Computed values

r2SCAN gives TaWCoPb (P4/nmm) a V/N of 18.7 Å³ per atom.
r2SCAN gives NaAg3Bi3AuCr16O56 (I4) a theoretical density of 4.13 g cm⁻³, a decomposition energy ΔE_d (compound minus competing phases) of 6 meV/atom and a cohesion energy of 4.52 eV per atom.
r2SCAN+U+rVV10 predicts that Li2Ni6O7 (R-3m) (face: (1 0 13)) has a mean surface energy of the equilibrium morphology of 0.98 J m-2, a fraction of the Wulff shape covered by the predominant {hkl} family of 55 %, an equilibrium morphology flatness of 2.3, an elongation of the crystal's equilibrium form of 1, an equilibrium morphology sphericity of 0.75 and a formation energy of a 5 nm nanoparticle of -1.295 eV per atom.
r2SCAN gives a (001) slab of Ir6ZnAl5 (Immm) a ΔE_H* (r2SCAN) of -0.69 eV, a DFT-r2SCAN OH adsorption energy of -0.44 eV and a r2SCAN adsorption energy of H relative to that of OH of -0.26 eV.